DFT results

At the WC level, AgGaSeS in I2$_{1}$2$_{1}$2$_{1}$ (-3% isotropic strain within the (001) plane) shows an electron effective mass m* of 0.09 m0.

According to AM05, Ga$_{3}$Al$_{4}$PAs$_{6}$ in Cm has an electron effective mass m* of 0.08 m0.

At the LAK level, o-HfO$_{2}$ in Pca2$_{1}$ (shear strain of +4.5% between the [100] and [010] directions) shows an electron effective mass m* of 1.93 m0.

At the DFT-PBEsol level, KScHf$_{2}$O$_{6}$ in P4/mmm (remark: doubtful) shows an electron effective mass m* of 0.86 m0.